DFT results

corundum (alumina), Ir_Al defect, net charge 0 e by r²SCAN (remark: such values missed their lab check, which had only other elements) → initial-state Al 2p core-level shift ΔE_B with respect to the perfect crystal for the atom at 2.6 Å from the defect centre 0.31 eV, initial-state contribution to the Al 2p XPS binding-energy shift from the pristine crystal, averaged over 3 atoms 2.8 Å from the defect centre 0.04 eV, initial-state contribution to the Al 2p XPS binding-energy shift from the pristine crystal, averaged over 2 atoms 3.3 Å from the defect centre -0.11 eV
the reaction SiH2OC(CF3)(CHC(CF3)(O))* → SiHOC(CF3)(CHC(CF3)(O))* + H* on Ru(0001) by harmonic transition-state theory on rev-vdW-DF2 (remark: this method missed its lab check on barriers) → log10 of the backward rate constant in site⁻¹ s⁻¹ at 300 °C and unit coverages 12.3
aqueous reaction H3PO4 + [BF2(OH)(OSiH3)]⁻ → [P(O)(OH)2(OBF2(OH))]⁻ + SiH3(OH), un-ionized molecules at 1 M in pure water, without explicit solvation by DLPNO-CCSD(T)/CBS//B3LYP-D4 plus ωB97M-V/SMD solvation (remark: checked against only a few measurements) → ΔG of reaction (25 °C) -23.7 kJ/mol
ScAl7N8 (Cm, monoclinic), Mo_i defect, ordered alloy, chemical potentials referenced to the elemental phases by rev-vdW-DF2 with HSE06 band edges (remark: a lower state may be missing; not checked against measurements) → defect formation energy with E_F halfway between the VBM and CBM 7.30 eV, favored charge state for the Fermi level at the gap center 1 e
B1 magnesium oxide, As_Mg defect by DD-RSH-CAM → minimum As–O interatomic distance in charge state +3 1.83 angstrom, arsenic displacement from the lattice site in the +3 charge state 0.00 angstrom, minimum As–O interatomic distance in charge state +1 2.11 angstrom, arsenic displacement from the lattice site in the +1 charge state 0.01 angstrom, minimum As–O interatomic distance in charge state 0 2.14 angstrom, arsenic displacement from the lattice site in the 0 charge state 0.01 angstrom
an isolated pair of neutral Nb and Ag atoms, lowest electronic state found, relative to the separate atoms by scalar-relativistic r2SCAN (remark: not checked against measurements) → potential energy of interaction with the atoms 2.2 Å apart -0.438 eV, potential energy of interaction with the atoms 2.4 Å apart -1.217 eV
the gas-phase reaction Zn(C5Me5)2 → Zn(C5Me5) + C5Me5 by ωB97M-V//PBE0-D3(BJ) (remark: not checked against measurements) → bond dissociation enthalpy (BDE) at 298 K 232.0 kJ/mol, Gibbs free energy change of the reaction at 298 K and 1 bar 173 kJ/mol, Gibbs free energy change of the reaction at 500 K and 1 bar 130 kJ/mol, Gibbs free energy change of the reaction at 700 K and 1 bar 87 kJ/mol
gas-phase dissociation ZnH(OMe) → Zn(OMe) + H by r2SCAN-D4//ωB97X-D3(BJ) (remark: not checked against measurements) → bond cleavage energy at 0 K 3.36 eV
amorphous InGaZnO4 cooled from the melt at 270 K/ps, Zn atom (bonded to 4 O; 3.92 Å from the defect) at an O vacancy (charge +2; the missing O was bonded to 1 In and 2 Ga; nearest metals Ga at 2.1 Å, In at 2.2 Å, Ga at 2.4 Å, Zn at 3.0 Å and Ga at 3.0 Å) by HSE06 on r2SCAN geometries (remark: such values missed their lab check; a learned potential made the glass; includes a lasting rearrangement of the glass; the sign means little, as η is near 1) → electric quadrupole interaction constant C_Q(⁶⁷Zn) -23.3 MHz
isolated Ru adatom on Ta(110) whose top layer contains Bi at a fraction of 1/4 by r2SCAN+rVV10 (remark: a lower site may have been missed; probably depends on the cell's size; the added element's arrangement is assumed) → shortest distance to an Ta atom at the transition state of the lowest-barrier hop 2.28 angstrom, vertical distance above the clean surface's outermost atom at the saddle of the minimum-barrier hop 0.98 angstrom, q_Bader at the saddle point of the easiest hop -0.76 e, absolute Hirshfeld spin moment of the adatom at the saddle point of the easiest hop 0.00 μ_B
Pca2_1 HfO2:(Al,Ge) with 12.5% Al and 6.25% Ge on the cation sublattice and 3.12% charge-compensating V_O on the O sublattice, zero external stress, one Hf26Al4Ge2O62 SQS supercell, one domain, index 1 for the long axis and 3 for the polar axis, pointing along P relative to fluorite by DFT-LDA (remark: not checked against measurements; the polar phase is strongly distorted) → substrate-clamped piezoelectric response d33,f along c -2.04 pm/V
surface reaction CH3CNCH3(ads) + O(ads) → CH3NCCH2(ads) + OH(ads) on Cu(111) by r2SCAN+rVV10//rev-vdW-DF2 (remark: not checked against measurements) → reaction energy with each species adsorbed separately 0.13 eV